Calculations on LuCuSn (P6_3mc) with r²SCAN yield a mean net atomic charge of Lu from Bader analysis of 1.57 e, a mean net atomic charge of Cu from Bader analysis of -0.65 e and a mean net atomic charge of Sn from Bader analysis of -0.92 e.
Calculations on InTe (P-6m2) with r2SCAN+rVV10 yield a mean net atomic charge of In from Bader analysis of 0.57 e and a mean net atomic charge of Te from Bader analysis of -0.57 e.
With r²SCAN, we obtain for YMg2Au3 (P-3m1) a mean net atomic charge of Y from Bader analysis of 1.79 e, a mean net atomic charge of Mg from Bader analysis of 1.58 e and a mean net atomic charge of Au from Bader analysis of -1.65 e.
Calculations on Cu2HgSnTe4 (I-42m) with r2SCAN+rVV10 yield a mean net atomic charge of Cu from Bader analysis of 0.21 e, a mean net atomic charge of Hg from Bader analysis of 0.14 e, a mean net atomic charge of Sn from Bader analysis of 0.76 e and a mean net atomic charge of Te from Bader analysis of -0.33 e.
Calculations on K3Hg2Cl7 (I4/mmm) with r2SCAN+rVV10 yield a mean net atomic charge of K from Bader analysis of 0.89 e, a mean net atomic charge of Hg from Bader analysis of 0.94 e and a mean net atomic charge of Cl from Bader analysis of -0.65 e.
Calculations on RbK2AlP2 (Ibam) with r2SCAN+rVV10 yield a mean net atomic charge of Rb from Bader analysis of 0.71 e, a mean net atomic charge of K from Bader analysis of 0.75 e, a mean net atomic charge of Al from Bader analysis of 2.06 e and a mean net atomic charge of P from Bader analysis of -2.14 e.
Calculations on La2Cu4Ga3Ge (P-4m2) with r²SCAN yield a mean net atomic charge of La from Bader analysis of 1.53 e, a mean net atomic charge of Cu from Bader analysis of -0.46 e, a mean net atomic charge of Ga from Bader analysis of -0.25 e and a mean net atomic charge of Ge from Bader analysis of -0.48 e.
With r²SCAN, we obtain for Fr3SeF7 (P4/mbm) a mean net atomic charge of Fr from Bader analysis of 0.94 e, a mean net atomic charge of Se from Bader analysis of 2.32 e and a mean net atomic charge of F from Bader analysis of -0.73 e.
With r2SCAN+rVV10, we obtain for LaY3Te4 (Cmmm) a mean net atomic charge of La from Bader analysis of 1.43 e, a mean net atomic charge of Y from Bader analysis of 1.64 e and a mean net atomic charge of Te from Bader analysis of -1.59 e.
With r²SCAN, we obtain for Sr3Mg2Al9 (Immm) a mean net atomic charge of Sr from Bader analysis of 1.27 e, a mean net atomic charge of Mg from Bader analysis of 1.43 e and a mean net atomic charge of Al from Bader analysis of -0.74 e.
With r2SCAN+U, we obtain for FeCrIrO6 (P-31c) a mean net atomic charge of Fe from Bader analysis of 2.00 e, a mean net atomic charge of Cr from Bader analysis of 1.95 e, a mean net atomic charge of Ir from Bader analysis of 2.18 e and a mean net atomic charge of O from Bader analysis of -1.02 e.
Calculations on quadruple perovskite BiMn7O12 (Cm) with r2SCAN+U yield a mean net atomic charge of Bi from Bader analysis of 1.97 e, a mean net atomic charge of Mn from Bader analysis of 1.82 e and a mean net atomic charge of O from Bader analysis of -1.22 e.
With r²SCAN, we obtain for Y6CO3N2 (C2/m) a mean net atomic charge of Y from Bader analysis of 1.85 e, a mean net atomic charge of C from Bader analysis of -2.35 e, a mean net atomic charge of O from Bader analysis of -1.56 e and a mean net atomic charge of N from Bader analysis of -2.03 e.
Calculations on NaPu2F9 (Cc) with r2SCAN+U yield a mean net atomic charge of Na from Bader analysis of 0.93 e, a mean net atomic charge of Pu from Bader analysis of 2.85 e and a mean net atomic charge of F from Bader analysis of -0.74 e.
Calculations on RbCaCdF6 (Imma) with r²SCAN yield a mean net atomic charge of Rb from Bader analysis of 0.93 e, a mean net atomic charge of Ca from Bader analysis of 1.71 e, a mean net atomic charge of Cd from Bader analysis of 1.64 e and a mean net atomic charge of F from Bader analysis of -0.71 e.
With r²SCAN, we obtain for Mg6PtAu (R-3m) a mean net atomic charge of Mg from Bader analysis of 1.47 e, a mean net atomic charge of Pt from Bader analysis of -4.78 e and a mean net atomic charge of Au from Bader analysis of -4.05 e.